Task: estimate the PBEsol result for ordered Hf$_{1.5}$Ti$_{0.5}$CN (space group Pmm2).
Answer: compression modulus 262 GPa

Task: estimate the SevenNet-l3i5 (machine-learned potential) result for BaPtGa$_3$ (space group I4mm).
Answer: compression modulus 56 GPa

Q: What does PET-OMat-S (machine-learned potential) give for ordered Ta$_{0.6}$Nb$_{0.4}$ (space group I4/mmm)?
A: The compression modulus is 179 GPa.

Task: estimate the PBEsol result for InAlO3 (space group R3c).
Answer: compression modulus 181 GPa

Task: estimate the rigid-ion Morse (force field) result for Al$_4$ZrSiO$_{10}$ (space group Amm2).
Answer: compression modulus 210 GPa

Task: estimate the MACE-MPA-0 (machine-learned potential) result for WPd$_2$Ag (space group P4/mmm).
Answer: compression modulus 159 GPa

Q: What does PBEsol give for Cs2Al2Se3S (space group Pm)?
A: The compression modulus is 13 GPa.

Task: estimate the PBEsol result for In$_2$Al$_3$As$_3$Bi$_2$ (space group Imm2).
Answer: compression modulus 53 GPa

Q: What does MACE-MPA-0 (machine-learned potential) give for CsCuSe (space group Cmcm) (remark: doubtful: the cell is unstable against strain in DFT)?
A: The compression modulus is 13 GPa.

Q: What does PET-MAD-S 1.6 (machine-learned potential) give for AlB4N5 (space group I-4m2)?
A: The compression modulus is 317 GPa.

Task: estimate the PET-OMat-S (machine-learned potential) result for Sc3AsS2 (space group P-3m1).
Answer: compression modulus 94 GPa

Q: What does PBEsol give for BeCd3Se2Te2 (space group Cmm2)?
A: The compression modulus is 51 GPa.

Q: What does SevenNet-l3i5 (machine-learned potential) give for RbMg$_4$SbBi$_2$ (space group P4/mmm)?
A: The compression modulus is 18 GPa.

Q: What does SevenNet-l3i5 (machine-learned potential) give for Ti$_4$Cr (space group I4/m)?
A: The compression modulus is 108 GPa.

Q: What does r2SCAN give for MgBe3O4 (space group Cm)?
A: The compression modulus is 185 GPa.

Task: estimate the PBEsol result for B3PAsSb (space group P3m1).
Answer: compression modulus 133 GPa